## AlN (aluminum nitride), Ga_Al-H_i pair, charge 0, spin 1/2, about Cs symmetry, nucleus: Al with 4 N at 1.90 to 1.92 Å and 1 H at 1.97 Å, 1.97 Å from the atom with the most spin, mean of 2 alike
DD-PBE0 on HSE06 geometries results
remark: this charge is never the stable one; the isotropic part lacks core polarization
isotropic ²⁷Al hyperfine coupling a: -12.6 MHz
axial ²⁷Al hyperfine coupling b (A∥ = a + 2b): 1.35 MHz

## gas-phase dissociative electron attachment e⁻ + Pt(OH)(hfac) → Pt(hfac)⁻ + OH, hfac: hexafluoroacetylacetonato
B2GP-PLYP-D3(BJ)//ωB97X-D3(BJ) results
remark: not checked against measurements; a ground state's spin is unsure
thermochemical threshold energy at 0 K: 1.38 eV

## reaction MoCp(CO)2(NO)* → Mo(cyclo[CCHCHCHCH])(CO)2(NO)* + H* on Mo(110) precovered with 4.6 NH per nm², slab area 1.75 × 10⁻¹⁴ cm² per cell
harmonic transition-state theory on optB88-vdW//rev-vdW-DF2 results
remark: the same calculation in rev-vdW-DF2 missed its lab check on clean surfaces' barriers; an adsorbed state may be short-lived; the barrier may be far too high, as the path may not begin at the reactant's lowest pose; may be too fast, as any rise to the separated fragments isn't counted
log10 of the forward rate constant in s⁻¹ (200 °C): 2.4
log10 of the forward rate constant in s⁻¹ (300 °C): 4.3
log10 of the forward rate constant in s⁻¹ (400 °C): 5.7

## cubic Mg3CdTe4 (magnesium cadmium telluride) in P-43m, Sb_Mg, ordered phase of the alloy
HSE results
remark: a charge may not be stable
highest stable charge: 2 e

## dissociation of adsorbed MoO2Br into MoO2* and Br* on Si-terminated Mo5Si3(110)
harmonic transition-state theory on RPBE//rev-vdW-DF2 results
remark: no saddle, and the path may rise further
log10 of the forward rate constant in s⁻¹ (200 °C): 12.6
log10 of the forward rate constant in s⁻¹ (300 °C): 12.7
log10 of the forward rate constant in s⁻¹ (400 °C): 12.7
log10 of the backward rate constant in s⁻¹ (300 °C, per site at unit coverages): 9.4

## monoclinic ZrO2 in P21/c, interstitial Zr, net spin 1 μB at charge +1 and 0 μB at charge 0
DD-r²SCAN results
remark: such values missed their lab check
relaxation energy (charge +1, from the geometry of charge 0): 0.66 eV
Huang Rhys factor (charge +1, from the geometry of charge 0): 16
effective phonon energy (charge +1, along the +1/0 configuration coordinate): 30 meV
relaxation energy (charge 0, from the geometry of charge +1): 0.60 eV
Huang Rhys factor (charge 0, from the geometry of charge +1): 15
effective phonon energy (charge 0, along the +1/0 configuration coordinate): 28 meV

## α-cristobalite SiO2(101) surface with 4.9 single silanol groups/nm², reaction O-AlMeCl* + H → O-AlCl(CH2)* + H2 (hydrogen abstraction by a radical; following O-H* + AlMe2Cl → O-AlMeCl* + CH4; the grafted Al is bonded to one O and one OH of the surface), simulation box cross-sectional area: 1.63 nm2
HSE06-D3(BJ)//r²SCAN+rVV10 results
calculated gap of the thin slab with its surface states (before the step): 6.39 eV
highest occupied level of the slab (before the step, relative to vacuum): -7.99 eV
lowest unoccupied level of the slab (before the step, relative to vacuum): -1.60 eV
calculated gap of the thin slab with its surface states (at the transition state): 3.08 eV
calculated gap of the thin slab with its surface states (after the step, with any gaseous product gone): 3.88 eV
highest occupied level of the slab (after the step, with any gaseous product gone, relative to vacuum): -6.60 eV

## gaseous AlMe2(NC4H8), name: dimethyl(pyrrolidino)aluminium
r²SCAN-D4//ωB97X-D3(BJ) results
remark: this method's mean absolute error is over its lab check's limit
vertical ionization energy: 7.84 eV

## glassy Ga2O3, O atom (bonded to 3 Ga; 2.63 Å from the defect) at an O vacancy (charge +2; the missing O was bonded to 3 Ga; nearest metals Ga at 2.3 Å, Ga at 2.3 Å, Ga at 2.5 Å, Ga at 3.1 Å and Ga at 3.1 Å)
LAK on r²SCAN geometries results
remark: such values missed their lab check; a learned potential made the glass
quadrupole coupling C_Q of ¹⁷O: 5.21 MHz

## gaseous Ir(Me-amd), name: (N,N'-dimethylacetamidinato)iridium
CCSD(T)//ωB97X-D3(BJ) results
remark: not checked against measurements; spin-contaminated
adiabatic electron affinity (the anion is rearranged): 0.83 eV
anion vertical detachment energy (the anion is rearranged): 1.49 eV

## AgCl(s) in Fm-3m, etch reaction AgCl(s) + THF(g) → AgCl(THF)(g)
rev-vdW-DF2//r²SCAN+rVV10 results
remark: only r2SCAN+rVV10 has a lab check's verdict
overall reaction energy per atom removed: 1.06 eV

## rock salt Al0.75Sc0.25N with Zn on 2.08% of the cation sites and Hf on 2.08% of the cation sites, stress-free, one quasi-random Al34Sc12HfZnN48 cell
DFT-LDA results
remark: not checked against measurements
lattice constant a: 4.156 Å

## reconstructed, initially clean β-Si3N4(0001) surface with 12.0 adsorbed Cl atoms per nm², periodic surface cell, 1.50 nm² in area
r²SCAN+rVV10 results
remark: a rebuilt layer, which a real surface needn't reach; from a provisional projection
mean ICOHP of the intact back bonds to N before the modification (lifted surface Si bonded to 2 Cl of the added atoms): -6.85 eV
mean ICOHP of the intact back bonds to N after the modification (lifted surface Si bonded to 2 Cl of the added atoms): -7.31 eV

## Co(0001) (clean surface), C atom (bonded to 2 H, C and S) of intact adsorbed BuSH, surface coverage 1.19 nm⁻²
RPBE ΔSCF on r²SCAN+rVV10 geometries results
remark: not checked against measurements; at best metastable, as a reacted form is lower
core-level C 1s binding-energy shift (relative to C bonded to 2 H, C and S in gaseous BuSH, after adding the adsorbate-free surface's work function): -1.41 eV

## otherwise H-covered diamond(111), reaction B(CH3)3(g) → B(CH3)2* + CH3* (dissociative adsorption) at two neighbouring top atoms (bare C and bare C), 0.88 nm² cell
r²SCAN+rVV10 results
remark: not checked against measurements; a structure isn't fully relaxed; its electronic state is in doubt
adsorption energy before reaction (negative if bound): -0.42 eV
reaction energy (from the separated reactants to the product): -2.25 eV

## In-Zn-O in the amorphous phase (In:Zn at. ratio 1:2), O atom (bonded to 4 Zn; 3.46 Å from the defect) at interstitial H (charge -1; as a hydroxyl; nearest metals Zn at 2.5 Å, Zn at 2.6 Å, Zn at 2.6 Å, In at 2.7 Å and In at 2.7 Å)
r²SCAN results
remark: not checked against measurements; a learned potential made the glass; it may ionize in a larger cell; metals trap two of the electrons, and in HSE06 such forms are almost never as stable as charge +1; includes a lasting rearrangement of the glass; without the cell's charged background, about 0.2 eV higher per unit of positive charge; with the core hole its sign may differ
initial-state O 1s binding-energy shift (relative to its element's mean in the defect-free film): 0.28 eV
initial-state O 1s binding-energy shift (relative to the same atom without the defect): 0.23 eV

## transition state of the gas-phase reaction Ru(C2H5)Cp(CO)2 + C6H5OH → Ru(OC6H5)Cp(CO)2 + C2H6, singlet path, step 2 of 2; second reactant: a molecular model of a phenolic hydroxyl; surface modeled: an oxidised carbon mask, or a resist
ωB97X-D3(BJ) results
magnitude of the imaginary frequency: 60 cm-1
C-O distance (additional bond between the two reactants): 1.43 Å
C-O Mayer bond order (additional bond between the two reactants): 0.69
total Hirshfeld charge on the first reactant's atoms: 0.02 e

## gas-phase dissociative electron attachment e⁻ + NbCl5(NCMe) → NbCl4(NCMe)⁻ (rearranged) + Cl, NCMe: acetonitrile
PBE0-D3(BJ)//ωB97X-D3(BJ) results
remark: not checked against measurements; a ground state's spin is unsure
thermochemical threshold energy at 0 K: 0.34 eV

## K/Ta co-substituted Sr5Ti4O13 (Ruddlesden-Popper phase, 2 K replacing Sr and 2 Ta replacing Ti in 2 f.u.), minimum-energy arrangement found, unstressed, space group C2, Ruddlesden-Popper parent axes a ≤ b
r²SCAN+rVV10 results
remark: not checked against measurements
lattice constant a: 3.904 Å
lattice constant b: 3.904 Å
lattice constant c: 36.580 Å
volume per formula unit: 278.73 Å³
mean bond angle at the anions that join octahedra: 171.4 degrees

## gas-phase insertion reaction of GeH2 with ScCl3 giving Sc(GeH2Cl)Cl2
ωB97M-V//ωB97X-D3(BJ) results
remark: this method missed its lab check on transition metals' reaction enthalpies; the bond is only partly broken in the product
reaction enthalpy at 298 K: -132.7 kJ/mol
Gibbs energy of reaction at 100 °C and 1 bar: -76.8 kJ/mol
Gibbs energy of reaction at 200 °C and 1 bar: -61.4 kJ/mol
Gibbs energy of reaction at 300 °C and 1 bar: -46.2 kJ/mol
Gibbs energy of reaction at 400 °C and 1 bar: -31.1 kJ/mol

## bare Ru(0001), band of the torsion of CH3 bonded to three Ru (one mode per cell) at the reacting site before the step Me* → CH2* + H* (earlier: Me is adsorbed alone), 1.0 nm² cell
r²SCAN+rVV10 results
remark: not checked against measurements
infrared intensity (per cell, field normal to the surface): 0.0 km/mol

## gaseous NiH(Me-amd), Me-amd: N,N'-dimethylacetamidinate
PW6B95-D3(BJ)//ωB97X-D3(BJ) results
remark: the singlet is spin-contaminated, so the true gap may be twice this
energy of the singlet relative to the triplet: 19.1 kJ/mol

## trigonal intermetallic Ni2Al3 in P-3m1, V_Ni–Ar complex, 6 Al and 1 Ni around the Ar atom, Al of the host moved out of lattice position
r²SCAN results
Bader charge of Ar: -0.23 e
Bader volume of Ar: 19.2 Å³

## In-Ga-O in the amorphous phase (In:Ga at. ratio 1:1), O atom (bonded to 3 In and 1 Ga; 3.09 Å from the defect) at an O vacancy (charge 0; the missing O was bonded to 1 In and 2 Ga; nearest metals Ga at 1.5 Å, In at 1.6 Å, Ga at 2.6 Å, Ga at 3.3 Å and In at 3.4 Å)
HSE06 on r²SCAN geometries results
remark: such values missed their lab check; a learned potential made the glass
quadrupole coupling C_Q of ¹⁷O: -1.90 MHz

## Ti(0001) (clean surface), surface Ti atom (bonded to 9 Ti, and to N of the adsorbate; level with the adsorbate-free surface's top heavy atom) beside the adsorbed product of the step N2H4 → NHNH2* + H* (N2H4 dissociates at a bond to H), surface coverage 0.84 nm⁻²
RPBE ΔSCF on r²SCAN+rVV10 geometries results
remark: its lab check passed, but had no case like this; the product may have lower forms
core-level Ti 2p3/2 binding energy (from the Fermi level, calibrated to one measured line): 453.78 eV
core-level Ti 2p3/2 binding-energy shift (relative to the substrate's own line): 0.04 eV

## wurtzite ZnO in P63mc, interstitial Cu, charge +1
PBEsol (partly with r²SCAN force constants) + T-matrix results
remark: not checked against measurements; the defect's scattering is probably a little low; a charged defect's resonance can depend on the cell's size
lowest resonant phonon-scattering frequency (sharp or broad, from the scattering phase shifts): 1.6 THz

## GaN(10-10), with one F on each top Ga and one H on each top N, surface Ga atom (bonded to 3 N, and to O of the adsorbate; 1.6 Å below the adsorbate-free surface's top heavy atom) beside reacted MoO2Cl2 (turned into Cl2FMoO2 (with F from the slab, on F and Ga)), surface coverage 1.01 nm⁻²
r²SCAN ΔSCF on r²SCAN+rVV10 geometries results
remark: its lab check passed, but had no case like this; its calibration, in a metal, may not carry over; other products may be lower
core-level Ga 2p3/2 binding energy (from the vacuum level of the adsorbate-free surface, calibrated to one measured line): 1123.84 eV

## CH3Br(ads) → CH3(ads) + Br(ads) on clean Si-terminated ZrSi2(021), axes c < a < b
rev-vdW-DF2 results
C-Br distance in the transition state (breaking bond): 2.67 Å
magnitude of the transition state's imaginary frequency (rigid slab): 240 cm-1
net Bader charge on the adsorbate in the transition state: -0.54 e
zero-point correction to the forward barrier: -0.09 eV

## clean (-111) facet of m-HfO2, band of the symmetric Hf-F stretch of F bonded to two Hf (mixed with the Hf-F stretch of F bonded to Hf and Mo; one mode per cell) at the reacting site after the step MoF6 → MoF5* + F*, computational cell 1.3 nm² in area
r²SCAN+rVV10 results
remark: other bonds also changed, which the equation doesn't show; the product may have lower forms; less sure, as it couples to atoms that were held
share of the named motion in the band: 49 %

## clean rutile TiO2(110), ordered monolayer of the thiol C10H5F17S (R-SH → RS* + H*, R = 1H,1H,2H,2H-perfluorodecyl, H* on a surface anion)
optB88-vdW on rev-vdW-DF2 geometries results
remark: not checked against measurements; sensitive to the slab's thickness; a small difference, which magnifies errors; at one density or more, protons moved, so the layer isn't quite the equation's product
reaction energy per added molecule (on going from 2.61 to 3.49 per nm², negative if favourable): -2.2 eV

## clean (111)-oriented Cu2O surface, C atom (in C13H17HfO; bonded to 3 H and C; one of 2 alike) of reacted Hf(MeCp)2Me(OMe) (split into C13H17HfO (on O) and CH3 (on Cu)), surface coverage 0.81 nm⁻²
r²SCAN+rVV10 results
remark: another termination may be more stable; the surface is metastable, as it has a lower form; includes a rearrangement of the slab; other products may be lower
bond length C-H: 1.09 Å
bond length C-C: 1.49 Å
height above the adsorbate-free surface's top heavy atom: 2.6 Å

## In-Zn-O in the amorphous phase (In:Zn at. ratio 5:1), O atom (of those within 4 Å) whose 1s level changes most at an O vacancy (charge +2)
LAK ΔSCF on r²SCAN geometries results
remark: not checked against measurements; a learned potential made the glass; without the cell's charged background, about 0.2 eV higher per unit of positive charge; some sites aren't minima in HSE06; some sites include a lasting rearrangement of the glass
core-level O 1s binding-energy shift (relative to its element's mean in the defect-free film, mean over the 13 sites where it's bonded to 4 In): 0.46 eV